DFT results

compound	space group	functional	result
C14H10Li2O6	P2_1/c	HSE06	calculated least direct gap 1.90 eV; calculated band gap with spin-orbit coupling 1.79 eV
C14H30O22S2Zn	P-1	r2SCAN+rVV10	electron mass (along b) 3.3 m_e; electron mass (at 8° from the normal to the bc plane) 11 m_e
Hf2PdH2 (hafnium palladium hydride)	I4/mmm	r²SCAN	quadrupole coupling size (H) 0.0045 MHz; highest NQR line (H) 0.0034 MHz
intermetallic Ti2CrNi9	P4/mmm	r²SCAN	quadrupole coupling size (Cr) 1.56 MHz; highest NQR line (Cr) 0.781 MHz